Compound & Space group & Functional & Result \\
\hline
(NH₄)₂(N₂H₆)(SO₄)₂ & #2 & r2SCAN+rVV10 & pressure derivative of the band gap 142 meV/GPa; computed ∂E_g/∂(ln V) -3.65 eV; computed rate of change of the minimum vertical gap with the natural logarithm of volume -3.57 eV; B 25.8 GPa \\
C₁₅H₁₅Cl₅Cu₅N₃S₃ & #8 & r2SCAN+rVV10 & pressure derivative of the band gap 12.7 meV/GPa; computed ∂E_g/∂(ln V) -0.28 eV; computed rate of change of the minimum vertical gap with the natural logarithm of volume 0.20 eV; B 21.7 GPa \\
Cs₃As₅O₉ & #157 & r2SCAN & pressure derivative of the band gap -33.4 meV/GPa; computed ∂E_g/∂(ln V) 0.55 eV; computed rate of change of the minimum vertical gap with the natural logarithm of volume 0.52 eV; B 16.6 GPa \\
MnScGaS₄ & #62 & r2SCAN & pressure derivative of the band gap -42.0 meV/GPa; computed ∂E_g/∂(ln V) 2.98 eV; computed rate of change of the minimum vertical gap with the natural logarithm of volume 2.98 eV; d ln M/d ln V 0.14; B 70.8 GPa \\
Ag₂ZnAlF₇ & #74 & r2SCAN & pressure derivative of the band gap -19.8 meV/GPa; computed ∂E_g/∂(ln V) 1.72 eV; computed rate of change of the minimum vertical gap with the natural logarithm of volume 1.67 eV; B 87.0 GPa \\
La8InAl7O24 & Pm-3m & r2SCAN & pressure derivative of the band gap 10.8 meV/GPa; computed ∂E_g/∂(ln V) -2.21 eV; B 204 GPa \\
CaCuNiF6 & P42nm & r2SCAN+U & pressure derivative of the band gap -1.0 meV/GPa; computed ∂E_g/∂(ln V) 0.11 eV; computed rate of change of the minimum vertical gap with the natural logarithm of volume 0.03 eV; d ln M/d ln V 0.05; B 104 GPa \\
MnSnF6 & Fm-3m & r2SCAN+U & pressure derivative of the band gap -60.4 meV/GPa; computed ∂E_g/∂(ln V) 4.72 eV; computed rate of change of the minimum vertical gap with the natural logarithm of volume 4.71 eV; d ln M/d ln V 0.04; B 78.0 GPa \\